Nb2CN [Imma], neutral C vacancy (site 2 of 2), 32-atom cell, from the pure elements
functional: PBEsol
defect formation energy: 0.0 eV

orthorhombic ordered Hf0.75Zr0.25O2 [Amm2, orthorhombic], neutral O-site vacancy (V(O)) (site 2 of 6), supercell size: 24 atoms, reference: pure elements
functional: PBE
defect formation energy: 6.3 eV

ZrPtSi [Pnma], neutral Pt vacancy, 24-atom cell, from the pure elements
functional: PET-MAD-S 1.6 (machine-learned potential)
defect formation energy: 3.0 eV

monoclinic Ti3NbHf2C6 [C2/m, monoclinic], neutral Ti-site vacancy (V(Ti)) (site 2 of 2), supercell size: 24 atoms, reference: pure elements
functional: r2SCAN
remark: doubtful: it includes the strain energy of another functional's geometry
defect formation energy: 9.0 eV

trigonal ordered Mg0.25Zn0.75O [P3m1, trigonal], neutral Zn-site vacancy (V(Zn)) (site 1 of 3), supercell size: 32 atoms, reference: pure elements
functional: PBE
defect formation energy: 5.4 eV

tetragonal AlCo [P4/mmm, tetragonal], neutral Al-site vacancy (V(Al)), -0.5% biaxial (001) strain, 32-atom supercell, Al-rich conditions
functional: PBE
defect formation energy: 3.1 eV

Cu3Au-type Pt3Mn, neutral interstitial H (H(i)), manganese-rich, 32 atoms/cell
functional: PET-OMat-S (machine-learned potential)
defect formation energy: 0.4 eV

Zr3CN [R-3], neutral C-on-N antisite, 30-atom cell, from the pure elements
functional: PET-OMat-S (machine-learned potential)
defect formation energy: 2.0 eV

BaNi2P4 [I4/mmm], neutral Ni vacancy, 28-atom cell, from the pure elements
functional: PBEsol
defect formation energy: 1.7 eV

tetragonal ZrHfCN [P4/mmm, tetragonal], neutral N-site vacancy (V(N)), supercell size: 32 atoms, reference: pure elements
functional: r2SCAN
remark: doubtful
defect formation energy: 4.0 eV

Pt2Si3 [P63/mmc], neutral Si vacancy (6-fold site), 40-atom cell, Pt-rich
functional: MACE-MPA-0 (machine-learned potential)
defect formation energy: -0.1 eV

trigonal AlGaNAs [P3m1, trigonal], neutral Ga-site vacancy (V(Ga)) (4-fold site), supercell size: 32 atoms, reference: pure elements
functional: PET-OMat-S (machine-learned potential)
defect formation energy: 0.4 eV

Ge4SnSiN8 [P1], neutral N vacancy (site 2 of 8), 28-atom cell, from the pure elements
functional: PW91
remark: doubtful: it includes the strain energy of another functional's geometry
defect formation energy: 2.1 eV

YNi2Ge2 [I4/mmm], neutral H interstitial, 25-atom cell, from the pure elements
functional: PBE
defect formation energy: 0.3 eV

monoclinic Al7P6As [Cm, monoclinic], neutral Al-site vacancy (V(Al)) (site 3 of 7), supercell size: 42 atoms, reference: pure elements
functional: PBEsol
remark: doubtful
defect formation energy: 5.1 eV

zinc-blende Si0.5Sn0.5, neutral Si-site vacancy (V(Si)), tin-rich, 32 atoms/cell
functional: PBE+rVV10L
remark: doubtful: it includes the strain energy of another functional's geometry
defect formation energy: 1.8 eV

tetragonal Co2LaB2 [I4/mmm, tetragonal], neutral La-on-Co antisite defect (La(Co)), supercell size: 25 atoms, reference: pure elements
functional: PBEsol
defect formation energy: 6.6 eV

monoclinic ordered SnSSe0.25Te0.75 [Cm, monoclinic], neutral Se-on-Sn antisite defect (Se(Sn)) (next to 4 S, 1 Se and 1 Te), supercell size: 24 atoms, reference: pure elements
functional: PBE
defect formation energy: 1.7 eV

calcite-type InBO3, neutral O-site vacancy (V(O)), supercell size: 40 atoms, reference: pure elements
functional: PBE
defect formation energy: 5.3 eV

trigonal ordered Sn0.375Si0.125Ge0.5 [P3m1, trigonal], neutral Sn-site vacancy (V(Sn)) (site 1 of 3), supercell size: 32 atoms, reference: pure elements
functional: PET-OMat-S (machine-learned potential)
defect formation energy: 1.7 eV

WC-type ZrTe, neutral interstitial Te (Te(i)), tellurium-rich, 36 atoms/cell
functional: PBEsol
remark: doubtful
defect formation energy: 5.1 eV

Ga5AlAs6 [P3m1], neutral Al interstitial, 36-atom cell, from the pure elements
functional: PET-OMAD-S (machine-learned potential)
defect formation energy: 1.4 eV

tetragonal AlV2O4 [I41/amd, tetragonal], neutral vanadium-site vacancy (v(V)), supercell size: 28 atoms, reference: pure elements
functional: PBEsol
remark: doubtful: it includes the strain energy of another functional's geometry
defect formation energy: 1.8 eV

monoclinic HgCd5S6 [Pm, monoclinic], neutral S-site vacancy (V(S)) (site 4 of 6), supercell size: 24 atoms, reference: pure elements
functional: LDA
remark: doubtful: it includes the strain energy of another functional's geometry
defect formation energy: 2.5 eV